{"formula": "fluorine-doped 2H-MoTe2 (P63/mmc) at a doping concentration of 1.6×10²¹ cm⁻³ (6.25% of Te sites)", "case": "bulk, supercell with neutral dopants, fixed undoped r2SCAN+rVV10 lattice, Wyckoff site symmetry 3m, spin-orbit coupling omitted", "xc": "r2SCAN on r2SCAN+rVV10 geometries", "remark": "not checked against measurements; another form is close in energy, and other methods may prefer it", "calculated energy gap change due to doping, between the band edges of host character [eV]": 0.300}
{"formula": "Te-doped AlAs (F-43m, 6.25% of As sites substituted, 1.4×10²¹ cm⁻³)", "case": "neutral dopants in a periodic supercell, undoped r2SCAN lattice parameters, without SOC", "xc": "TASK on r2SCAN geometries", "remark": "the same calculation in HSE06 missed its lab check", "calculated energy gap change due to doping, between the band edges of host character [eV]": -0.063}
{"formula": "GaSb:In (F-43m, N_In = 5.5×10²⁰ cm⁻³, 3.12% of Ga sites)", "case": "non-SOC calculation, ordered array of charge-neutral dopants, undoped r2SCAN+rVV10 cell parameters", "xc": "TASK on r2SCAN geometries", "remark": "the same calculation in HSE06 missed its lab check", "calculated energy gap change due to doping, between the band edges of host character [eV]": 0.020}
{"formula": "2H-MoTe2 (P63/mmc) with Re on 3.12% of the Mo sites (4.1×10²⁰ cm⁻³)", "case": "bulk layered crystal, periodic array of neutral dopants, at the undoped r2SCAN+rVV10 lattice, site symmetry mm2, no spin-orbit coupling", "xc": "r2SCAN on r2SCAN+rVV10 geometries", "remark": "not checked against measurements; another form is close in energy, and other methods may prefer it; other states lie between the host-like edges", "calculated energy gap change due to doping, between the band edges of host character [eV]": 0.000}
{"formula": "InP:Ca (F-43m, N_Ca = 6.1×10²⁰ cm⁻³, 3.12% of In sites)", "case": "non-SOC calculation, ordered array of charge-neutral dopants, undoped r2SCAN+rVV10 cell parameters", "xc": "HSE06 on r2SCAN geometries", "remark": "this method missed its lab check", "calculated energy gap change due to doping, between the band edges of host character [eV]": 0.046}
{"formula": "2H-MoS2 (P63/mmc) with V on 3.12% of the Mo sites (5.8×10²⁰ cm⁻³)", "case": "bulk layered crystal, periodic array of neutral dopants, at the undoped r2SCAN+rVV10 lattice, no spin-orbit coupling", "xc": "TASK on r2SCAN+rVV10 geometries", "remark": "the same calculation in HSE06 missed its lab check; the band edge that is followed isn't the host's outermost in this method", "calculated energy gap change due to doping, between the band edges of host character [eV]": -0.049}
{"formula": "InAlP2:Mg (P-4m2, 12.5% of Al sites, [Mg] = 1.4×10²¹ cm⁻³)", "case": "ordered alloy supercell, periodic charge-neutral doping, pristine r2SCAN lattice constants, SOC not included", "xc": "r2SCAN", "remark": "the same calculation in HSE06 missed its lab check", "calculated energy gap change due to doping, between the band edges of host character [eV]": 0.018}
{"formula": "ZnSe:Na (F-43m, N_Na = 3.4×10²⁰ cm⁻³, 1.56% of Zn sites)", "case": "neutral dopants in a periodic supercell, undoped r2SCAN lattice parameters, without SOC", "xc": "LAK on r2SCAN geometries", "remark": "the same calculation in HSE06 missed its lab check", "calculated energy gap change due to doping, between the band edges of host character [eV]": -0.006}
{"formula": "P3̅m1 HfS2 with Cl at 6.2×10²⁰ cm⁻³ on 2.08% of S sites", "case": "bulk layered compound, periodic impurities in the neutral charge state, lattice vectors from r2SCAN+rVV10 before doping, SOC off", "xc": "TASK on r2SCAN+rVV10 geometries", "remark": "the same calculation in HSE06 missed its lab check", "calculated energy gap change due to doping, between the band edges of host character [eV]": 0.026}
{"formula": "W-doped 2H-MoTe2 (P63/mmc) with 4.17% of Mo sites substituted (5.4×10²⁰ cm⁻³)", "case": "bulk layered compound, periodic impurities in the neutral charge state, lattice vectors from r2SCAN+rVV10 before doping, SOC off", "xc": "TASK on r2SCAN+rVV10 geometries", "remark": "the same calculation in HSE06 missed its lab check", "calculated energy gap change due to doping, between the band edges of host character [eV]": 0.004}
{"formula": "W_Sn-doped Zn2SnO4 (P4122) at 12.5% site fraction, 1.5×10²¹ W/cm³", "case": "neutral dopants in a periodic supercell, undoped r2SCAN lattice parameters, without SOC", "xc": "LAK on r2SCAN geometries", "remark": "the same calculation in HSE06 missed its lab check; dopant states pin the Fermi level, so the carrier count is an estimate", "calculated energy gap change due to doping, between the band edges of host character [eV]": 0.122}
{"formula": "GaP (F-43m) with Si on 6.25% of the Ga sites (1.5×10²¹ cm⁻³)", "case": "periodic array of neutral dopants, at the undoped r2SCAN lattice, no spin-orbit coupling", "xc": "r2SCAN", "remark": "the same calculation in HSE06 missed its lab check", "calculated energy gap change due to doping, between the band edges of host character [eV]": -0.045}